| Formula | Case | Theory | Remark | Result |
|---|---|---|---|---|
| 2-atom In nucleus on an Ir(111) substrate | minimum-energy configuration found, non-reacted with the surface | r2SCAN+rVV10 | this method missed its lab check | binding energy per atom against isolated adatoms (positive if bound) 0.03 eV; energy to detach one atom as an isolated adatom 0.05 eV; binding energy per atom against free atoms (positive if bound) 3.69 eV |
| adsorbed Zn5 cluster on otherwise adsorbate-free wurtzite ZnO(10-10) | minimum-energy configuration found, non-reacted with the surface | r2SCAN+rVV10 | this method missed its lab check | binding energy per atom against isolated adatoms (positive if bound) 0.12 eV; energy to detach one atom as an isolated adatom 0.34 eV; energy per atom relative to the bulk metal 0.47 eV; binding energy per atom against free atoms (positive if bound) 1.21 eV; energy to split into adsorbed clusters of 3 and 2 atoms 0.90 eV |
| Ti_2 cluster on TiN(111) with NH at 100% of the next-layer N sites | best structure found, including reacted configurations | RPBE | the same calculation in r2SCAN+rVV10 missed its lab check; it reacts with the surface, and a lower structure may well be missing; an idealized termination | binding energy per atom against isolated adatoms (positive if bound) -0.16 eV; energy per atom relative to the bulk metal -0.74 eV |
| a 2-atom Nb cluster on β-Si3N4(10-10) with 4.5 NH2 and 4.5 NH per nm² | lowest form found, unreacted with the surface | r2SCAN+rVV10 | this method missed its lab check; may include a change of the surface itself; rests on an intact structure that is metastable against reacting with the surface | binding energy per atom against isolated adatoms (positive if bound) 1.24 eV; energy to detach one atom as an isolated adatom 2.49 eV; energy per atom relative to the bulk metal 3.78 eV; binding energy per atom against free atoms (positive if bound) 2.98 eV |